Calculated properties

formula	system	theory	remark	result
SF6 adsorbed on Ru(0001), with a quarter layer of O in hcp hollows (2×2)	coverage 0.99 per nm², intact	r2SCAN+rVV10	at best metastable, as a reacted form is lower in r2SCAN+rVV10	net Bader charge of the adsorbate -0.04 e; ΔΦ -0.30 eV
CCCCH(O)CHCH ring adsorbed on Mo(321)	-	rev-vdW-DF2	-	net Bader charge of the adsorbate -2.59 e; adsorption-induced work function shift Δφ for a surface area of 1.11 nm² per adsorbate -0.26 eV; highest harmonic vibrational frequency of the adsorbate 3033 1/cm
BCl3 on dehydrated amorphous SiO2 with strained, exposed Si and 1.4 free OH/nm²	coverage 0.69 per nm², intact	r2SCAN+rVV10	one small patch, and a learned potential made the glass; the surface is metastable, as it has a lower form; at best metastable, as a reacted form is lower in r2SCAN+rVV10	net Bader charge of the adsorbate -0.03 e; vacuum level shift ΔE_vac due to adsorption 0.33 eV
adsorbed CH3CH(CH3)NC(CH3)NC(CH3)2O on Cu(111)	-	rev-vdW-DF2	-	net Bader charge of the adsorbate -1.00 e; adsorption-induced work function shift Δφ for a surface area of 1.41 nm² per adsorbate -1.01 eV; highest harmonic vibrational frequency of the adsorbate 3113 1/cm
N adatom on the Ir(111) surface with an initial NH areal density of 7.8 nm⁻²	1.03 nm² cell	rev-vdW-DF2	-	net Bader charge of the adsorbate -0.76 e; Δφ on adsorption 0.17 eV; highest harmonic vibrational frequency of the adsorbate 605 1/cm